First-principles data

Q: What does DD-RSH-CAM give for the Fe(Al) defect in AlN (remark: this method missed its lab check on levels)?
A: The emission width at 300 K (hole capture at charge -1) is 0.65 eV.

Q: What does DD-RSH-CAM give for the Al(Ba) defect in tetragonal BaTiO3 [P4mm, no. 99] (remark: the perfect host is probably unstable at 0 K; this method missed its lab check on levels)?
A: The emission width at 300 K (hole capture at charge 0) is 0.69 eV.